DFT results

| Compound | Space group | Case | Method | Zero-frequency IPA refractive index n(0) including spin–orbit interaction | Δn(ω→0) (IPA+SOC) |
|---|---|---|---|---|---|
| RbLi2Bi2SbTe3Se3 | C2/m | gap: HSE06, wavelength: 500, thickness: 500 | r2SCAN with spin-orbit coupling, by independent particles and with the shift to HSE06's gap, at long wavelengths | 3.44 | 0.556 |
| Cs4Ni2Te5S | P1 | gap: HSE06, wavelength: 589, thickness: 500 | r2SCAN with spin-orbit coupling, by independent particles and with the shift to HSE06's gap, at long wavelengths | 2.67 | 1.21 |